DFT results

| Formula | Space group | Theory | b-axis hole effective mass [mₑ] | Effective mass of holes in the a direction [mₑ] |
|---|---|---|---|---|
| KMgTiBr6 | Cc, monoclinic | r2SCAN+U+rVV10 | 4.8 | 15 |